## CdPbCs2Br5Cl (Pmmm)
SevenNet-0 (machine-learned potential) results
remark: doubtful: the cell and its end members may not have kept one structure
energy of mixing from Cs2PbCdBr6 and Cs2PbCdCl6 in the P4/mmm structure: 10.37 meV/atom